Computed values

Task: estimate the LAK on r²SCAN geometries result for an O atom (bonded to 2 In and 2 Ga; 3.39 Å from the defect) at interstitial H (charge -1; as a hydroxyl; nearest metals Zn at 2.4 Å, Ga at 2.4 Å, Ga at 2.5 Å, Ga at 2.7 Å and In at 2.9 Å) in amorphous indium gallium zinc oxide with an atomic ratio of In:Ga:Zn = 3:2:1 (remark: such values missed their lab check; a learned potential made the glass; metals trap two of the electrons, and in HSE06 such forms are almost never as stable as charge +1; includes a lasting rearrangement of the glass).
Answer: C_Q (e²qQ/h) of ¹⁷O -2.79 MHz

Q: What does r2SCAN meta-GGA give for an O atom (bonded to 3 Ga; 3.86 Å from the defect) at interstitial H (charge -1; as H on metal; nearest metals Ga at 1.6 Å, Ga at 2.7 Å, Zn at 3.0 Å, Zn at 3.0 Å and Ga at 3.1 Å) in gallium zinc oxide (amorphous, 2 Ga per 1 Zn) (remark: not checked against measurements; a learned potential made the glass; usually not the lowest form at this charge; without the cell's charged background, about 0.2 eV higher per unit of positive charge; with the core hole its sign may differ)?
A: The initial-state O 1s core-level binding energy shift relative to the O average in the defect-free film is 0.50 eV and the initial-state O 1s core-level binding energy shift relative to the same atom in the defect-free structure is 0.09 eV.

Task: estimate the PBEsol on r²SCAN geometries result for Ga migration by the interstitial mechanism in WN (Pm-3m) (remark: not checked against measurements).
Answer: 3D migration barrier 5.49 eV and solution energy at the highest saddle point, relative to bulk Ga 6.79 eV

Task: estimate the r2SCAN meta-GGA result for an O atom (bonded to 2 In and 1 Ga; to 3 Ga without the defect; 2.49 Å from the defect) at an O vacancy with one H 2.1 Å away (charge -1; as H on metal; the missing O was bonded to 3 Ga; the metals nearest to the vacant site are Ga at 1.7 Å, In at 1.7 Å, Ga at 2.7 Å, Ga at 3.3 Å and Ga at 3.4 Å) in indium gallium oxide (amorphous, 1 In per 1 Ga) (remark: such values missed their lab check; a learned potential made the glass; metals trap two of the electrons, and in HSE06 such forms are almost never as stable as charge +1; includes a lasting rearrangement of the glass).
Answer: C_Q (e²qQ/h) of ¹⁷O -4.22 MHz and quadrupole asymmetry parameter η 0.83

Task: estimate the PBEsol on HSE06 geometries result for an Y dopant on a Ge site (Y_Ge) in hexagonal GeO2 (charge 0, spin 1/2, about C1 symmetry, nucleus: Ge with 4 O at 1.70 to 1.77 Å, 4.03 Å from the atom with the most spin) (remark: a lower, rearranged state exists).
Answer: ⁷³Ge NQCC (eQV_zz/h) 27.5 MHz and spin density integrated over the atom's Voronoi cell 0.000 electrons

Task: estimate the DFT (PBEsol) result for the band of the twist of CH2 bonded to C and O (3 modes per cell) at the reacting site after the step O-H* + Si(OEt)4 → O-Si(OEt)3* + EtOH on amorphous InGaZnO4 with 6.9 OH per nm² (1.2 nm² cell) (remark: such values missed their lab check in r2SCAN+rVV10; one small patch, and a learned potential made the glass; the product may have lower forms).
Answer: mean harmonic wavenumber weighted by IR intensity 1261 cm^-1

Task: estimate the r²SCAN-D4//ωB97X-D3(BJ) result for the gas-phase dissociative electron attachment e⁻ + Sb(SMe)3 → Sb(SMe)2 + SMe⁻ (remark: not checked against measurements).
Answer: E_th (thermochemical, 0 K) 0.65 eV

Q: What does DD-PBE0 on HSE06 geometries give for Ir on Al's site in α-Al2O3 (R-3c) (charge +3, spin 3/2, about C3 symmetry, nucleus: O with 1 Ir at 1.87 Å and 3 Al at 1.93 to 2.12 Å, 1.87 Å from the atom with the most spin, mean of 3 alike)?
A: The a_iso(¹⁷O) is -9.78 MHz, the axial component of the ¹⁷O hyperfine tensor, (A∥ − A_iso)/2 is 8.65 MHz, the ¹⁷O quadrupolar coupling constant C_Q is -4.10 MHz and the spin density integrated over the atom's Voronoi cell is 0.286 electrons.

Q: What does a mean-field microkinetic model on rev-vdW-DF2 (worse than guessing on published processes) give for thermal ALD of W on W(110) using WOCl4 and Si2H6 (doses: 10 Pa for 2 s then 100 Pa for 10 s, with 5 s purges) (remark: this model missed its lab check; some by-products' volatility is assumed; by-products leave only because the model's crowding weakens their binding; self-limited growth)?
A: The net W gain per ALD cycle at a substrate temperature of 300 °C is 1.6 atoms/nm² and the net W gain per ALD cycle at a substrate temperature of 400 °C is 3.4 atoms/nm².

Task: estimate the rev-vdW-DF2 result for the reaction N2H4* → 2 NH2* on Ru(10-15) precovered with 2.2 tmm per nm² (1.35 nm² cell, tmm: trimethylenemethane) (remark: not checked against measurements; the layer rearranges into a lower form than its reference; the layer has a lower arrangement that the search missed; the search may have missed a lower arrangement of the layer).
Answer: reaction energy E_rxn, non-interacting separate adsorbates -2.48 eV

Task: estimate the LC-ωPBE-D3(BJ)/SMD//B3LYP-D4 with no outer waters and a literature proton hydration energy result for the one-electron reduction of [TiF3(H2O)3]⁺ to [TiF3(H2O)3] in aqueous solution (remark: the same calculation in ωB97M-V/SMD missed its lab check; the method's mean absolute error on like measurements is 0.44 V).
Answer: E° vs SHE 0.28 V

Q: What does r2SCAN meta-GGA give for GaSb (F-43m) with Si on 3.12% of the Sb sites (5.5×10²⁰ cm⁻³) (periodic array of neutral dopants, at the undoped r2SCAN+rVV10 lattice, no spin-orbit coupling) (remark: the same calculation in HSE06 missed its lab check)?
A: The absorption-edge blueshift is 0.484 eV, the optical effective mass of holes m*_opt is 0.323 m0 and the intraband plasma frequency is 1.53 eV.

Task: estimate the HSE06 hybrid DFT result for the Ni interstitial (Ni_i) in InP (charge state +1, 1 unpaired electron) (remark: its small supercell probably lowers the symmetry; from a small supercell, whose images affect the defect strongly).
Answer: Ni–In distance (4th nearest In atom) 3.38 Å and spring constant along the line from nickel to the 4th closest indium atom 0.4 eV/Å²

Q: What does r2SCAN meta-GGA give for the fluorine-oxygen complex with each atom occupying its own iridium vacancy in an off-centre position in Ir (Fm-3m, No. 225) (supercell of 108 sites, F and O 2.36 Å apart on sites 2.72 Å apart, no host atom adjacent to both, 3 Ir around F, 2 Ir around O)?
A: The relaxation volume change ΔV_rel on pairing is -0.3 Å^3, the largest displacement among the host lattice atoms is 0.08 Å, the F Bader charge is -0.63 e, the shortest F-Ir interatomic distance is 2.22 Å, the F off-site displacement is 0.70 Å and the O Bader charge is -0.73 e.

Q: What does HSE06 on r²SCAN geometries give for Zn2SnO4 (P4122) doped with 1.5×10^21 cm^-3 Ce on Zn sites (6.25% substitution) (r2SCAN cell dimensions of the dopant-free crystal, periodic neutral dopants on 4-coordinate sites with O ligands, local point group 2, spin-orbit effects excluded) (remark: not checked against measurements)?
A: The change in VBM energy due to doping, with the host atom cores as reference is -0.078 eV, the unfolded spectral weight of the valence band maximum is 94 %, the Ce-projected weight of the valence-band edge is 0.3 %, the ΔE_C on doping (host-core aligned) is -0.075 eV, the CBM spectral weight is 92 % and the atom-projected weight of Ce at the conduction band edge E_C is 0.9 %.

Task: estimate the harmonic transition-state theory on RPBE//rev-vdW-DF2 result for the reaction Al(dmap)(CH3)* → Al(dmap)* + CH3* on Al/Cu-terminated θ-CuAl2(101) (dmap: 1-dimethylamino-2-propoxide).
Answer: log10(k_1/s⁻¹), forward step, T = 200 °C 0.3, log10(k_1/s⁻¹), forward step, T = 300 °C 2.3, log10(k_1/s⁻¹), forward step, T = 400 °C 3.8 and log10 of the reverse rate constant in s⁻¹ at 300 °C, per site at unit coverages 3.5

Task: estimate the r2SCAN meta-GGA result for interstitial O near the a-HfO2/a-SiO2 interface (z = 5.3 Å into a-HfO2 (z = 0 at interface 1), nearest bonded atoms 2 O at q = +2 and 3 Hf at q = -2, ε_F = ε_VBM of a-HfO2, μ set by molecular O2) (remark: one site in one model; the defect moves or rebonds away from this site; not converged with the cell's size; not checked against measurements).
Answer: formation energy (q = 0) 0.89 eV

Task: estimate the HSE06 hybrid DFT result for a C dopant on an Al site (C_Al) in AlN (total magnetization (μB): 1 for q = 0, 0 for q = -1).
Answer: configuration coordinate displacement ΔQ for the 0/-1 transition 1.82 amu^½ Å and ΔR_max between charge states 0 and -1 0.34 Å

Q: What does LAK on r²SCAN geometries give for an O atom (bonded to 2 In and 1 Ga; 3.14 Å from the defect) at interstitial H (charge -1; as a hydroxyl; nearest metals Ga at 2.4 Å, Zn at 2.4 Å, Ga at 2.5 Å, Ga at 2.5 Å and In at 2.8 Å) in amorphous indium gallium zinc oxide with an atomic ratio of In:Ga:Zn = 1:4:1 (remark: such values missed their lab check; a learned potential made the glass; metals trap two of the electrons, and in HSE06 such forms are almost never as stable as charge +1)?
A: The C_Q (e²qQ/h) of ¹⁷O is 4.70 MHz.

Task: estimate the transition-state theory on PBEsol result for an isolated Ta adatom at a close-packed step edge of V(110) (remark: the same calculation in r2SCAN+rVV10 missed its lab check on barriers; the adatom is metastable, as it's lower once it enters or rearranges the surface).
Answer: step-down hop rate per path at 25 °C 4.2e-15 s⁻¹, step-down hop rate per path at 100 °C 9.2e-10 s⁻¹, step-down hop rate per path at 250 °C 0.0011 s⁻¹ and step-down hop rate per path at 400 °C 2.6 s⁻¹

Task: estimate the TASK result for a vacancy on a W site near the interface of amorphous HfO2 on monolayer WS2 (monolayer WS2 side of interface 2, 3.1 Å in, site with 6 S neighbours) (remark: one site in one model; includes a wider rearrangement of the stack; not converged with the cell's size; the same calculation in HSE06 missed its lab check).
Answer: defect level (+3/+2) above the valence band edge of monolayer WS2 0.12 eV

Q: What does LDA on r²SCAN+rVV10 geometries give for an unsupported (-111) nanosheet comprising 6 cationic layers of m-HfO2 (P21/c) (with 2 H2O taken up on each face, doped with 1 Al for Hf and 1 interstitial H per 44 Å² cell, dopants in the middle layers) (remark: not checked against measurements; sensitive to the arrangement of H)?
A: The unsigned change in vacuum-level step relative to the undoped film is 0.22 eV.

Q: What does HSE06 (partly with r²SCAN force constants) + T-matrix and Boltzmann transport give for a Cr dopant on a B site (Cr_B) in zinc-blende BP (q = -1, n_def = 1 × 10²⁰ cm⁻³, no scattering by free carriers) (remark: the same calculation in r2SCAN missed its lab check on dopants that give free carriers; from a small supercell, whose images affect the defect strongly)?
A: The average inverse phonon lifetime due to defects at 1.5 THz is 0.16 ns⁻¹, the average inverse phonon lifetime due to defects at 2 THz is 0.53 ns⁻¹, the average inverse phonon lifetime due to defects at 3 THz is 3.5 ns⁻¹, the average inverse phonon lifetime due to defects at 4 THz is 21 ns⁻¹, the average inverse phonon lifetime due to defects at 6 THz is 210 ns⁻¹ and the average inverse phonon lifetime due to defects at 8 THz is 170 ns⁻¹.

Task: estimate the r²SCAN+rVV10 result for ZrO2:(La,Nb) in the polar Pca2₁ phase, on 6.25% and 6.25% of cation sites respectively (coherent with the (001) plane of the polar phase at -2% biaxial strain, in its own most stable orientation, one SQS supercell (Zr28La2Nb2O64)).
Answer: cell volume normalized per cation site 34.43 Å^3 and average biaxial film stress σ_f (compressive negative) -1.1 GPa

Q: What does binary-encounter-Bethe (BEB) theory on G0W0 levels//ωB97X-D3(BJ) give for gaseous GeH3Br (name: bromogermane) (remark: not checked against measurements)?
A: The total electron-impact ionization cross section at 12 eV is 0.377 Å², the total electron-impact ionization cross section at 15 eV is 1.84 Å², the total electron-impact ionization cross section at 20 eV is 4.26 Å², the total electron-impact ionization cross section at 30 eV is 7.25 Å², the total electron-impact ionization cross section at 50 eV is 9.05 Å² and the total electron-impact ionization cross section at 70 eV is 9.05 Å².

Task: estimate the TASK result for an O vacancy plus H close to the interface between orthorhombic-phase Hf0.5Zr0.5O2(100) and amorphous SiO2 (in o-Hf0.5Zr0.5O2, 1.8 Å away from interface 2) (remark: one site in one model; a metastable level in HSE06; the passivant doesn't stay bonded at the defect; its depth differs with its charge; the same calculation in HSE06 missed its lab check).
Answer: thermodynamic transition level (+3/+2) with respect to the valence band maximum of orthorhombic Hf0.5Zr0.5O2 3.17 eV and thermodynamic transition level (+2/+1) with respect to the valence band maximum of orthorhombic Hf0.5Zr0.5O2 1.83 eV

Q: What does r²SCAN+rVV10 give for an antiparallel bilayer of CdI2-type ZnCl2 on GaS in AbbA CbA stacking (sites lettered from the bottom, anions in capitals, strained to a common lattice) (remark: not checked against measurements)?
A: The valence band edge vs. the vacuum level above the top surface (at 0.27 of the way along Γ→K) is -6.406 eV, the wavefunction weight on layer 1 from the bottom at the valence band edge E_v is 97 %, the wavefunction weight on layer 2 from the bottom at the valence band edge E_v is 3 %, the E_CBM(M) − E_vac (top side) is -3.641 eV, the contribution of layer 1 from the bottom to the conduction band minimum is 95 % and the contribution of layer 2 from the bottom to the conduction band minimum is 5 %.

Q: What does r²SCAN with HSE06 band edges give for the Mn interstitial (Mn_i) in FeSi-type RuSi (P213, No. 198) (using elemental reference phases for the atomic chemical potentials) (remark: an unsure finite-size correction; a lower state may be missing; not checked against measurements)?
A: The energy of defect formation with the Fermi level at the gap centre is 4.46 eV and the stable charge state q at midgap E_F is 2 e.

Task: estimate the PBEsol at r²SCAN's lattice result for a Mg–C defect pair (Mg_Hf–C_O) in HfO2 (Pca21, No. 29) (charge +4, at a 4-fold site of O, C1 symmetry, local vibrational mode: the 2nd highest of 4) (remark: its lab check passed, but had no case like this).
Answer: vibrational frequency in the harmonic approximation 1362 cm^-1

Task: estimate the r²SCAN+rVV10 result for a substrate-free film of 6 cation layers cut parallel to (0001) from a wurtzite-type GaN crystal (P63mc) (4 each of F⁻ and H⁺ adsorbed on the positive and negative surfaces, respectively, per 2×2 cell of 35 Å²) (remark: not checked against measurements; the relaxation didn't fully converge).
Answer: eff. coordination no., cation layer 1 from the positive-polarization side 5.0, eff. coordination no., cation layer 2 from the positive-polarization side 4.0, eff. coordination no., cation layer 3 from the positive-polarization side 4.0, eff. coordination no., cation layer 4 from the positive-polarization side 4.0, eff. coordination no., cation layer 5 from the positive-polarization side 4.0 and eff. coordination no., cation layer 6 from the positive-polarization side 4.0

Task: estimate the r²SCAN ΔSCF on r²SCAN+rVV10 geometries result for a C atom (bonded to 3 H and N; one of 2 alike) of intact adsorbed HNMe2 on bare Si0.5Ge0.5(100) in the p(2×2) buckled-dimer reconstruction (θ = 0.82 nm⁻²) (remark: one random arrangement of the alloy).
Answer: C 1s binding energy (referenced to the vacuum level of the adsorbate-free surface, calibrated to one measured line) 291.36 eV

Task: estimate the transition-state theory on r²SCAN+rVV10 result for one Ne atom in Ta2O5 in non-crystalline form (at one cell's bottleneck, in a ring of 5 Ta and 5 O atoms, centred 1.5 Å from the nearest atom of the undisturbed glass, closest contact Ne to O 2.29 Å) (remark: not checked against measurements; a learned potential made the glass; the top is approximate, as no saddle converged; uncertain by an order of magnitude or more; a real film may be far more permeable).
Answer: cell-specific log10 permeability (mol/(m s Pa), dilute gas, T = 25 °C) -34.1, cell-specific log10 permeability (mol/(m s Pa), dilute gas, T = 200 °C) -26.7 and cell-specific log10 permeability (mol/(m s Pa), dilute gas, T = 400 °C) -22.9